CsKAgSb (P21/m) by r²SCAN+rVV10 → m_e* (DOS) 0.48 m0, conduction-band effective DOS at 300 K 8.4e+18 cm^-3, energy separation to the next conduction band 0.61 eV, hole eff. mass 3.2 m0, hole DOS mass m_dh 5.0 m0, N_V (300 K) 2.8e+20 cm^-3
triclinic MnNb₄O₁₂ (P1) by r²SCAN+U → m_e* (DOS) 4.2 m0, conduction-band effective DOS at 300 K 2.1e+20 cm^-3, energy difference from the first conduction band to the next with the same spin 0.05 eV, hole eff. mass 6.1 m0, hole DOS mass m_dh 9.6 m0, N_V (300 K) 7.5e+20 cm^-3
Na3La2YS6 (C2/m) by r2SCAN → m_e* (DOS) 1.5 m0, conduction-band effective DOS at 300 K 4.5e+19 cm^-3, energy separation to the next conduction band 0.30 eV, hole eff. mass 1.7 m0, hole DOS mass m_dh 4.9 m0, N_V (300 K) 2.8e+20 cm^-3
trigonal Tb₂O₂Se (P3̄m1) by r2SCAN → m_e* (DOS) 0.99 m0, conduction-band effective DOS at 300 K 2.5e+19 cm^-3, energy separation to the next conduction band 2.15 eV, hole eff. mass 0.79 m0, hole DOS mass m_dh 1.9 m0, N_V (300 K) 6.8e+19 cm^-3
Zn2Mn3O8 (C2/m) by r²SCAN+U → m_e* (DOS) 1.4 m0, conduction-band effective DOS at 300 K 4e+19 cm^-3, energy difference from the first conduction band to the next with the same spin 0.40 eV, opposite-spin CB edge relative to the overall CB minimum 0.48 eV, hole eff. mass 2.8 m0, hole DOS mass m_dh 3.2 m0
Ni15Ti4O24 (P-3m1) by r²SCAN+U → m_e* (DOS) 6.1 m0, conduction-band effective DOS at 300 K 3.8e+20 cm^-3, energy difference from the first conduction band to the next with the same spin 0.05 eV, opposite-spin CB edge relative to the overall CB minimum 0.02 eV, hole eff. mass 3.2 m0, hole DOS mass m_dh 2.8 m0
monoclinic Ba₂LaPuO₆ (P2₁/c) by r2SCAN → m_e* (DOS) 33 m0, conduction-band effective DOS at 300 K 4.7e+21 cm^-3, energy difference from the first conduction band to the next with the same spin 0.00 eV, hole eff. mass 9.9 m0, hole DOS mass m_dh 8.5 m0, N_V (300 K) 6.2e+20 cm^-3
Tl4HfS4 (P-1) by r²SCAN+rVV10 → m_e* (DOS) 1.0 m0, conduction-band effective DOS at 300 K 2.6e+19 cm^-3, energy separation to the next conduction band 0.25 eV, hole eff. mass 1.8 m0, hole DOS mass m_dh 2.8 m0, N_V (300 K) 1.2e+20 cm^-3
monoclinic Ca₃Pm₂UN₆ (C2/m) by r2SCAN → m_e* (DOS) 5.3 m0, conduction-band effective DOS at 300 K 3.1e+20 cm^-3, energy separation to the next conduction band 0.24 eV, hole eff. mass 3.9 m0, hole DOS mass m_dh 7.4 m0, N_V (300 K) 5.1e+20 cm^-3
rhombohedral Ca₂AuN (R3m) by r2SCAN → m_e* (DOS) 0.71 m0, conduction-band effective DOS at 300 K 1.5e+19 cm^-3, energy separation to the next conduction band 2.04 eV, hole eff. mass 3.5 m0, hole DOS mass m_dh 12 m0, N_V (300 K) 1.1e+21 cm^-3
hexagonal BaSr₂Y₆O₁₂ (P6̄) by r2SCAN → m_e* (DOS) 1.5 m0, conduction-band effective DOS at 300 K 4.8e+19 cm^-3, energy separation to the next conduction band 1.22 eV, hole eff. mass 7.4 m0, hole DOS mass m_dh 13 m0, N_V (300 K) 1.1e+21 cm^-3
rhombohedral K₆HgF₈ (R3̄) by r2SCAN → m_e* (DOS) 1.1 m0, conduction-band effective DOS at 300 K 2.7e+19 cm^-3, energy separation to the next conduction band 3.14 eV, hole DOS mass m_dh 44 m0, N_V (300 K) 7.2e+21 cm^-3, energy offset between the first and second valence bands 0.00 eV
Sr3CoIrO6 (C2/c) by r²SCAN+U → m_e* (DOS) 11 m0, conduction-band effective DOS at 300 K 9.4e+20 cm^-3, energy difference from the first conduction band to the next with the same spin 0.00 eV, opposite-spin CB edge relative to the overall CB minimum 2.57 eV, hole eff. mass 4.4 m0, hole DOS mass m_dh 5.0 m0
monoclinic Li₃PuS₄ (P2/c) by r2SCAN → m_e* (DOS) 6.4 m0, conduction-band effective DOS at 300 K 4.1e+20 cm^-3, energy difference from the first conduction band to the next with the same spin 0.00 eV, hole eff. mass 1.5 m0, hole DOS mass m_dh 3.4 m0, N_V (300 K) 1.6e+20 cm^-3
cubic Gd₃Au₃Bi₄ (I4̄3d) by r²SCAN+rVV10 → m_e* (DOS) 0.41 m0, conduction-band effective DOS at 300 K 6.7e+18 cm^-3, energy difference from the first conduction band to the next with the same spin 0.05 eV, hole eff. mass 1.2 m0, hole DOS mass m_dh 3.6 m0, N_V (300 K) 1.7e+20 cm^-3
triclinic Ag₂Zn₂Mo₃O₁₂ (P1) by r2SCAN → m_e* (DOS) 5.2 m0, conduction-band effective DOS at 300 K 2.9e+20 cm^-3, energy separation to the next conduction band 0.16 eV, hole eff. mass 10 m0, hole DOS mass m_dh 7.2 m0, N_V (300 K) 4.9e+20 cm^-3
trigonal La₃Ga₃Al₂SnO₁₄ (P321) by r2SCAN → m_e* (DOS) 0.46 m0, conduction-band effective DOS at 300 K 7.9e+18 cm^-3, energy separation to the next conduction band 0.91 eV, hole eff. mass 4.7 m0, hole DOS mass m_dh 7.3 m0, N_V (300 K) 5e+20 cm^-3
monoclinic Sr₃LaCr₂Mo₂O₁₂ (Pm) by r²SCAN+U → m_e* (DOS) 0.53 m0, conduction-band effective DOS at 300 K 9.7e+18 cm^-3, energy difference from the first conduction band to the next with the same spin 0.56 eV, opposite-spin CB edge relative to the overall CB minimum 0.95 eV, hole eff. mass 2.2 m0, hole DOS mass m_dh 2.2 m0
rhombohedral Ag₂GeTeO₆ (R3) by r2SCAN → m_e* (DOS) 0.28 m0, conduction-band effective DOS at 300 K 3.7e+18 cm^-3, energy separation to the next conduction band 3.72 eV, hole eff. mass 2.0 m0, hole DOS mass m_dh 8.4 m0, N_V (300 K) 6.2e+20 cm^-3
triclinic CsOsH₂Br₈ (P1̄) by r²SCAN+rVV10 → m_e* (DOS) 4.9 m0, conduction-band effective DOS at 300 K 2.7e+20 cm^-3, energy difference from the first conduction band to the next with the same spin 0.08 eV, hole eff. mass 7.9 m0, hole DOS mass m_dh 6.6 m0, N_V (300 K) 4.3e+20 cm^-3
monoclinic CuHf₂F₁₁ (C2/c) by r2SCAN → m_e* (DOS) 3.7 m0, conduction-band effective DOS at 300 K 1.8e+20 cm^-3, energy difference from the first conduction band to the next with the same spin 0.00 eV, hole eff. mass 4.8 m0, hole DOS mass m_dh 8.4 m0, N_V (300 K) 6.1e+20 cm^-3
tetragonal VSbO₄ (I4₁md) by r2SCAN → m_e* (DOS) 0.24 m0, conduction-band effective DOS at 300 K 2.9e+18 cm^-3, energy difference from the first conduction band to the next with the same spin 1.22 eV, opposite-spin CB edge relative to the overall CB minimum 0.26 eV, hole eff. mass 3.1 m0, hole DOS mass m_dh 3.4 m0
monoclinic TbNbO₄ (C2/c) by r2SCAN → m_e* (DOS) 3.7 m0, conduction-band effective DOS at 300 K 1.8e+20 cm^-3, energy separation to the next conduction band 0.00 eV, hole eff. mass 2.2 m0, hole DOS mass m_dh 2.7 m0, N_V (300 K) 1.1e+20 cm^-3
rhombohedral NaCeS₂ (R3̄m) by r2SCAN → m_e* (DOS) 8.3 m0, conduction-band effective DOS at 300 K 6e+20 cm^-3, energy difference from the first conduction band to the next with the same spin 0.00 eV, opposite-spin CB edge relative to the overall CB minimum 0.20 eV, hole eff. mass 29 m0, hole DOS mass m_dh 22 m0